Computed values

formula; system; theory; remark; adsorbate formation energy averaged over the layer, 5.2 nm⁻², with the chemical potential set by O2(g) [eV]; adsorbate formation energy averaged over the layer, 7.7 nm⁻², with the chemical potential set by O2(g) [eV]; adsorbate formation energy averaged over the layer, 10.3 nm⁻², with the chemical potential set by O2(g) [eV]
an adlayer of atomic O on Rh(100); 1.16 nm² cell; rev-vdW-DF2; the surface itself rearranges; -2.09; -2.03; -1.84